[r²SCAN+rVV10] H/Si0.5Ge0.5(100)-(2×1) (one H per dimer atom) + 19.6 O(ads) per nm², 1.23 nm² cell (remark: a rebuilt layer, which a real surface needn't reach; from a provisional projection; one random arrangement of the alloy): mean O-Si ICOHP (added O bonded to 2 Si, with at least one of those over 0.6 Å above it) = -8.66 eV, mean O-Si bond order ICOBI (added O bonded to 2 Si, with at least one of those over 0.6 Å above it) = 0.75
[r²SCAN+rVV10] rearranged form of bare β-Si3N4(0001), after replacing 2 N by 3 O at 0.7 places per nm², 1.50 nm² cell (remark: from a provisional projection): mean O-Si ICOHP (added O bonded to 2 Si) = -8.40 eV, mean O-Si bond order ICOBI (added O bonded to 2 Si) = 0.75